{"formula": "LuIn7Si8O28", "sg": "C2", "case": "nonmagnetic calculation", "xc": "r2SCANh", "theoretical band gap [eV]": 4.73}
{"formula": "(100)-oriented CoSbSe surface", "sg": "P2/m", "xc": "r²SCAN", "surface energy [J/m²]": 0.57}
{"formula": "Pt3TlAs", "sg": "P4/nmm", "xc": "r2SCAN+rVV10", "volume [Å³ per atom]": 18.3}
{"formula": "scheelite-type SrMoO4", "xc": "HSE", "theoretical least direct gap [eV]": 5.22, "theoretical band gap with spin-orbit coupling [eV]": 5.21}
{"formula": "Ta5Te2", "sg": "I4/mmm", "case": "nonmagnetic calculation", "xc": "r2SCAN+rVV10", "density [g/cm³]": 12.99, "cohesive energy [eV/atom]": 6.82, "states at Fermi level [per eV per atom]": 0.539}
{"formula": "Zr13Se24", "sg": "R-3", "xc": "r2SCAN+rVV10", "volume [Å³ per atom]": 25.0}
{"formula": "CuIn2AsTe2", "sg": "I-4m2", "case": "(116) surface", "xc": "HSE06, as a correction to r2SCAN+rVV10", "ionisation energy by HSE06 [eV]": 5.09, "electron affinity by HSE06 [eV]": 4.30}
{"formula": "orthorhombic Cu3Ge", "xc": "r2SCAN+rVV10", "density [g/cm³]": 8.95, "energy above competing phases [meV/atom]": 1, "cohesive energy [eV/atom]": 4.11, "states at Fermi level [per eV per atom]": 0.26}
{"formula": "ZnIn2SnP4", "sg": "I-4", "xc": "r2SCAN+rVV10", "net magnetic moment [μB per atom]": 0.00}
{"formula": "Na2Pb3Br8", "sg": "C2/m", "xc": "r2SCAN+rVV10", "formation energy [eV per atom]": -1.24}
{"formula": "(100)-oriented La3Si surface", "sg": "P4_2/n", "xc": "GGA-PBEsol", "surface energy [J/m²]": 0.94}
{"formula": "Rh5B2", "sg": "C2/c", "xc": "r²SCAN", "formation energy [eV per atom]": -0.23}
{"formula": "Zr3SiO8", "sg": "I-42m", "xc": "r²SCAN", "depth of the self-trapped hole's level [eV]": 1.46, "hole self-trapping energy [eV]": 0.49, "depth of the level of a hole self-trapped on O [eV]": 1.46}
{"formula": "Y2HfO5", "sg": "Cmcm", "case": "interstitial Fe", "xc": "the study of a defect (r2SCAN, against HSE06's band edges)", "defect's formation energy in mid-gap, under the growth that favours it [eV]": 1.32, "interstitial's formation energy in mid-gap, from its element [eV]": 1.32}
{"formula": "SrGa2O4", "sg": "P2_1/c", "xc": "DD-RSH-CAM with spin-orbit coupling", "theoretical band gap [eV]": 6.93, "measured": "SrGa2O4 (phase not stated): optical gap = 4.7 eV (optical absorption)"}
{"formula": "MgHf(SO4)3", "sg": "R3c", "xc": "HSE", "theoretical least direct gap [eV]": 6.73}
{"formula": "MgAl2GeN4", "sg": "I-42m", "xc": "GGA-PBEsol", "net magnetic moment [μB per atom]": 0.00}
{"formula": "BaAuTl3", "sg": "I4mm", "xc": "r²SCAN", "density [g/cm³]": 10.37, "energy above competing phases [meV/atom]": 4, "cohesive energy [eV/atom]": 2.75, "states at Fermi level [per eV per atom]": 0.52}
{"formula": "TiRhGe", "sg": "Pnma", "case": "no spin", "xc": "r²SCAN", "volume [Å³ per atom]": 15.1}
{"formula": "YMg4Ga2", "sg": "Cmmm", "xc": "r²SCAN", "formation energy [eV per atom]": -0.30}
{"formula": "Ba2Pd17", "sg": "R-3m", "case": "(10-11) surface", "xc": "RPBE", "adsorption energy of O by RPBE [eV]": 0.94, "adsorption energy of CO by RPBE [eV]": -1.76, "adsorption energy of O less that of CO by RPBE [eV]": 2.697}
{"formula": "Ag24Sb7SiS32", "sg": "Cm", "xc": "r2SCANh", "theoretical band gap [eV]": 0.00}
{"formula": "(100)-oriented TiNb7 surface", "sg": "I4/mmm", "xc": "LDA", "work function [eV]": 4.78}
{"formula": "MnCo7", "sg": "Im-3m", "xc": "r2SCAN, from the Fermi surface", "mean plasma frequency [eV]": 7.48}
{"formula": "(100)-oriented Nb6Mo5Os surface", "sg": "Immm", "xc": "r²SCAN", "work function [eV]": 4.48}
{"formula": "(311)-oriented HfCr2 surface", "sg": "Fd-3m", "case": "nonmagnetic calculation", "xc": "r²SCAN", "surface energy [J/m²]": 3.03}
{"formula": "Ag2CdSiSe3S", "sg": "Cm", "case": "Al_Si center", "xc": "a hydrogen-like model (on r2SCAN+rVV10's band mass)", "remark": "a hydrogen-like estimate", "defect's acceptor level, above the valence-band top [eV]": 0.11, "defect's deepest level, from the nearer band edge [eV]": 0.11}
{"formula": "Ga4SnSb2Se", "sg": "I-42m", "xc": "the study of doping limits (r2SCAN+rVV10, against HSE06's band edges)", "n-type doping limit below the conduction-band bottom [eV]": 0.45, "p-type doping limit above the valence-band top [eV]": 0.16, "lower doping limit [eV]": 0.16}
{"formula": "Sn3S", "sg": "Pmm2", "xc": "r2SCAN+rVV10", "density [g/cm³]": 6.08, "energy above competing phases [meV/atom]": 107, "cohesive energy [eV/atom]": 3.52, "states at Fermi level [per eV per atom]": 0.34}
{"formula": "ordered Hf0.5Ti1.5N", "sg": "Amm2", "xc": "r2SCAN+rVV10", "net magnetic moment [μB per atom]": 0.00}
{"formula": "Mg7SiN6", "sg": "Ibam", "xc": "r2SCAN (on a learned potential's structures, which DFT didn't relax again where its forces were small, with any size correction from that potential's own relaxations)", "migration barrier for interstitial Cu along the easiest path [eV]": 0.919}
{"formula": "Mo20B11Cl", "sg": "P422", "case": "nonmagnetic calculation", "xc": "r²SCAN", "volume [Å³ per atom]": 11.9}